ScZrAl4 [F-43m] | r2SCAN | spectral reflectance R(λ) at 450 nm: 58 % | spectral reflectance R(λ) at 550 nm: 62 % | spectral reflectance R(λ) at 633 nm: 62 % | spectral reflectance R(λ) at 650 nm: 61 %
PdNiSc4 [F-43m] | r2SCAN | spectral reflectance R(λ) at 450 nm: 57 % | spectral reflectance R(λ) at 550 nm: 59 % | spectral reflectance R(λ) at 633 nm: 53 % | spectral reflectance R(λ) at 650 nm: 53 %
Au6Sr2Ge3 [P-62m] | r2SCAN | spectral reflectance R(λ) at 450 nm: 44 % | spectral reflectance R(λ) at 550 nm: 52 % | spectral reflectance R(λ) at 633 nm: 59 % | spectral reflectance R(λ) at 650 nm: 60 %
Ni5Ge [Cmmm] | r2SCAN | spectral reflectance R(λ) at 450 nm: 62 % | spectral reflectance R(λ) at 550 nm: 65 % | spectral reflectance R(λ) at 633 nm: 66 % | spectral reflectance R(λ) at 650 nm: 66 %
Ag4SF2 [P21/m] | r2SCAN | spectral reflectance R(λ) at 450 nm: 27 % | spectral reflectance R(λ) at 550 nm: 24 % | spectral reflectance R(λ) at 633 nm: 24 % | spectral reflectance R(λ) at 650 nm: 24 %
Y6Si2Se3S [C2/m] | r2SCAN | spectral reflectance R(λ) at 450 nm: 29 % | spectral reflectance R(λ) at 550 nm: 32 % | spectral reflectance R(λ) at 633 nm: 34 % | spectral reflectance R(λ) at 650 nm: 34 %
BeNb2Ge [P2_1/m] | r2SCAN | spectral reflectance R(λ) at 450 nm: 47 % | spectral reflectance R(λ) at 550 nm: 49 % | spectral reflectance R(λ) at 633 nm: 51 % | spectral reflectance R(λ) at 650 nm: 52 %
BiSnNi2 [Pmmn] | r2SCAN | spectral reflectance R(λ) at 450 nm: 54 % | spectral reflectance R(λ) at 550 nm: 51 % | spectral reflectance R(λ) at 633 nm: 58 % | spectral reflectance R(λ) at 650 nm: 59 %
Pd3RuLa2Ge4 [P-4m2] | r2SCAN | spectral reflectance R(λ) at 450 nm: 48 % | spectral reflectance R(λ) at 550 nm: 51 % | spectral reflectance R(λ) at 633 nm: 55 % | spectral reflectance R(λ) at 650 nm: 56 %
PtCu2Al6 [Immm] | r2SCAN | spectral reflectance R(λ) at 450 nm: 39 % | spectral reflectance R(λ) at 550 nm: 45 % | spectral reflectance R(λ) at 633 nm: 79 % | spectral reflectance R(λ) at 650 nm: 82 %
ZnLaAs2 [P4/nmm] | r2SCAN | spectral reflectance R(λ) at 450 nm: 43 % | spectral reflectance R(λ) at 550 nm: 34 % | spectral reflectance R(λ) at 633 nm: 30 % | spectral reflectance R(λ) at 650 nm: 31 %
praseodymium monobismuthide [P4/mmm] | r²SCAN+rVV10 | spectral reflectance R(λ) at 450 nm: 52 % | spectral reflectance R(λ) at 550 nm: 50 % | spectral reflectance R(λ) at 633 nm: 49 % | spectral reflectance R(λ) at 650 nm: 49 %
GaZr3P [Cmcm] | r2SCAN | spectral reflectance R(λ) at 450 nm: 44 % | spectral reflectance R(λ) at 550 nm: 46 % | spectral reflectance R(λ) at 633 nm: 50 % | spectral reflectance R(λ) at 650 nm: 51 %
Sn4Au3Ba2Ge [P-4m2] | r2SCAN | spectral reflectance R(λ) at 450 nm: 54 % | spectral reflectance R(λ) at 550 nm: 55 % | spectral reflectance R(λ) at 633 nm: 55 % | spectral reflectance R(λ) at 650 nm: 56 %
InAu5La [P4/nmm] | r2SCAN | spectral reflectance R(λ) at 450 nm: 53 % | spectral reflectance R(λ) at 550 nm: 60 % | spectral reflectance R(λ) at 633 nm: 63 % | spectral reflectance R(λ) at 650 nm: 62 %
YRh2Ga [R-3m] | r2SCAN | spectral reflectance R(λ) at 450 nm: 57 % | spectral reflectance R(λ) at 550 nm: 62 % | spectral reflectance R(λ) at 633 nm: 61 % | spectral reflectance R(λ) at 650 nm: 60 %